r2SCAN+U gives Ca2O7V2 (space group #2) a heat of formation of -2.91 eV/atom.

r2SCAN+rVV10 gives the (102) surface plane of AgAl2LiS4 (space group #82) a surface energy of 0.81 J m-2.